First-principles data

ScCuNaCl5 (C2/c) was studied in r²SCAN, where its size of the Cu NMR quadrupolar coupling C_Q equals 6.67 MHz, its position of the highest-frequency peak in the copper NQR spectrum equals 3.34 MHz, its electric field gradient V_zz at Sc equals 1.96 ×10²¹ V/m², its η_Q(Sc) equals 0.48, its size of the Sc NMR quadrupolar coupling C_Q equals 10.4 MHz and its position of the highest-frequency peak in the scandium NQR spectrum equals 2.18 MHz. Within r2SCAN+SOC, Pb3RaBr8 (Pm-3m) is found to have a valence-band spin splitting of 0.00 meV, a linear-in-k valence-band spin-splitting parameter of 0.00 eV Å, a spin splitting Δ_CB of 0.00 meV and a conduction band spin splitting parameter α_c of 0.00 eV Å. Within r²SCAN, Mg3BN3 (P63/m) is found to have a basal-plane hole effective mass of 2.3 m0 and a c-axis hole effective mass of 2.0 m0. Within r²SCAN, BaSrCu2Sn4 (Amm2) is found to have an electron occupation of the 5p subshell per tin atom of 3.2 and a tin 5p band centre (filled states only, Fermi level at zero) of -2.46 eV. Within r²SCAN, Ga5PtRh4 (P4/mmm) is found to have an electron occupation of the 4d subshell per rhodium atom of 8.4, a rhodium 4d band centre (filled states only, Fermi level at zero) of -3.13 eV, an electron occupation of the 5d subshell per platinum atom of 9.0, a platinum 5d band centre (filled states only, Fermi level at zero) of -4.10 eV, an electron occupation of the 4s subshell per gallium atom of 1.0 and a gallium 4s band centre (filled states only, Fermi level at zero) of -8.19 eV. Sr3Pt2Ge4 (C2/m) was studied in r²SCAN, where its formation energy equals -0.87 eV/atom. Cu4Pd3Ni (P4/mmm) was studied in r²SCAN, where its absorptive part of the interband relative permittivity at 3 eV equals 10 and its absorptive part of the interband relative permittivity at 5 eV equals 5.7. Ca2Mo3O8 (P-1) was studied in r2SCAN+U, where its mean Ca Bader volume equals 12.7 Å3, its mean Mo Bader volume equals 11.0 Å3 and its mean O Bader volume equals 14.5 Å3. TlH3S2 (P-1) was studied in r2SCAN+rVV10, where its elastic modulus c24 equals 0.3 GPa, its elastic modulus c25 equals 2.2 GPa, its elastic modulus c26 equals -0.8 GPa, its elastic modulus c34 equals -0.3 GPa, its elastic modulus c35 equals 0.8 GPa and its elastic modulus c36 equals 0.2 GPa. YPtZn (P-62m) was studied in r²SCAN, where its elastic modulus c11 equals 155 GPa, its elastic modulus c12 equals 86.6 GPa, its elastic modulus c13 equals 94.9 GPa, its elastic modulus c33 equals 142 GPa and its elastic modulus c44 equals 38.1 GPa. MoNbB (Cmcm) was studied in r²SCAN, where its niobium 4d density of states at the Fermi energy per eV per niobium atom equals 0.49, its molybdenum 4d density of states at the Fermi energy per eV per molybdenum atom equals 0.48 and its boron 2p density of states at the Fermi energy per eV per boron atom equals 0.085. AuNi8Zr3 (P3m1) was studied in r²SCAN, where its bulk modulus B_0 equals 187 GPa. Within r²SCAN, Zn6AgRh5 (Immm) is found to have an unscreened free-carrier plasma energy ħω_p of 5.12 eV, a smallest eigenvalue of the unscreened plasma frequency tensor of 4.68 eV, a lowest-energy plasmon of 18.68 eV, a quasi-static Q_LSPR (−ε_1/ε_2) at 633 nm of 0.10, a solar absorptance of an opaque sample of 40 % and a luminous transmittance of a 10 nm thick film of 25 %. Within r2SCAN+rVV10, SnY6Sb2 (P-62m) is found to have a DOS at the Fermi level of 0.70 per eV per atom. MoHfBa2O6 (I4/mmm) was studied in r2SCAN+U, where its effective mass of conduction electrons within the a–b plane equals 0.44 m0. Within r²SCAN, CdTl2P2O7 (C2/c) is found to have a V/N of 14.7 A^3/atom.